We ran PBE on ordered Ta₀.₅Nb₀.₅N (P-6m2) and found that its DOS within ~0.2 eV of E_F is 0.185 states/eV per atom and its mean Fermi speed is 4.586 10⁵ m/s.

When ε-Ti₂N (P4₂/mnm) is calculated with PBE, the DOS within ~0.2 eV of E_F is 0.484 states/eV per atom.

When TiMoC (I-4m2) is calculated with PBE, the DOS within ~0.2 eV of E_F is 0.594 states/eV per atom.

We ran PBEsol on the (110) surface of Sn4Ge3 (C2/m) (8.0 Å film) and found that its DOS within ~0.2 eV of E_F is 0.434 states/eV per atom.